Computed values

When the gas-phase reaction BCl2(NEtMe) → BCl(NEtMe) + Cl is calculated with a collision-limit estimate on ωB97M(2)//PBE0-D3(BJ) (remark: not checked against measurements), the upper limit of log10 k∞ (k∞ in s⁻¹) at 200 °C is -38.3, the upper limit of log10 k∞ (k∞ in s⁻¹) at 300 °C is -28.6 and the upper limit of log10 k∞ (k∞ in s⁻¹) at 400 °C is -21.8.
We ran PBEsol on gallium arsenide (space group F-43m, cubic) ((110) equi-biaxial tensile straining with free Poisson relaxation perpendicular to the plane) and found that its mean in-plane Cauchy stress at a biaxial strain of 0.8% is 1.19 GPa, its mean in-plane Cauchy stress at a biaxial strain of 2% is 2.85 GPa, its mean in-plane Cauchy stress at a biaxial strain of 4% is 5.32 GPa, its mean in-plane Cauchy stress at a biaxial strain of 6% is 7.39 GPa, its mean in-plane Cauchy stress at a biaxial strain of 8% is 8.99 GPa and its mean in-plane Cauchy stress at a biaxial strain of 10% is 10.3 GPa.
We ran HSE06 (partly with r2SCAN force constants) + T-matrix and Boltzmann transport on Cr in an interstitial position in cubic boron arsenide (1 × 10²⁰ neutral defects per cubic centimeter) (remark: the same calculation in r2SCAN missed its lab check; from a small supercell, whose images affect the defect strongly) and found that its lattice thermal conductivity at 300 K with defect scattering from force-constant changes only (defect mass neglected) is 131 W m⁻¹ K⁻¹.
When an In atom (neighbours O at 2.05, 2.12, 2.19, 2.22, 2.26 and 2.35 Å; nearest metal Zn at 3.02 Å; 4.73 Å from the defect) at an O vacancy (charge +1; the missing O was bonded to 2 In and 2 Zn; nearest metals Zn at 1.9 Å, In at 2.0 Å, In at 2.5 Å, Zn at 3.0 Å and Ga at 3.4 Å) in amorphous 1:1:2 indium-gallium-zinc oxide is calculated with r2SCAN (remark: not checked against measurements; a learned potential made the glass; this method's Ga and In couplings were 30 to 70% too small in two measured radicals; the isotropic part lacks core polarization; this form is never the stable one in HSE06), the isotropic hyperfine parameter a for In-115 is 95.2 MHz, the smallest-magnitude eigenvalue of the In-115 hyperfine matrix is 92.6 MHz, the intermediate-magnitude principal value of the ¹¹⁵In hyperfine tensor is 93.2 MHz and the ¹¹⁵In hyperfine coupling tensor principal component (largest in magnitude) is 99.7 MHz.